BaIrO4 in P-1 was studied in r2SCAN, where its bulk modulus equals 66 GPa.
Ca5Ge4 in C2/m was studied in r2SCAN, where its plasma frequency equals 1.81 eV, its rms Fermi velocity equals 3.58 ×10⁵ m/s, its resistivity times mean free path equals 58.8 ×10⁻¹⁶ Ω m², its lowest plasma frequency equals 1.03 eV, its highest plasma frequency equals 2.37 eV and its resistivity times mean free path along best axis equals 37.0 ×10⁻¹⁶ Ω m².
K2Fe(SO4)2·2H2O in P-1 was studied in r2SCAN+U, where its shear modulus equals 17.5 GPa, its Young's modulus equals 45.7 GPa, its Poisson ratio equals 0.30, its density equals 2.71 g/cm³, its hydrostatic bulk modulus equals 36.7 GPa and its universal anisotropy index equals 1.1.
Within r2SCAN+rVV10, Ag2Br8Pu in C2/m is found to have a hole density of states mass of 3.0 m_e, an effective density of valence states at 300 K of 1.3e+20 per cm³ and a distance to the next valence band of its spin of 0.00 eV.
CuHfMnSe4 in Imma was studied in r2SCAN, where its elastic constant (C44) equals 33.8 GPa, its elastic constant (C55) equals 30.0 GPa and its elastic constant (C66) equals 17.8 GPa.
Co3MnTe4 in P-43m was studied in r2SCAN, where its sizes of spin moments (with spin-orbit coupling, Co) equals 2.20 μB and its sizes of spin moments (with spin-orbit coupling, Mn) equals 3.92 μB.
K3P11 in Pbcn was studied in r2SCAN+rVV10, where its shear modulus equals 5.7 GPa, its Young's modulus equals 15.2 GPa, its Poisson ratio equals 0.34, its density equals 2.05 g/cm³, its hydrostatic bulk modulus equals 15.1 GPa and its universal anisotropy index equals 0.91.
Ag(VO)2(PO4)2 in P21/c was studied in r2SCAN+U, where its distance to the next valence band of its spin equals 0.00 eV.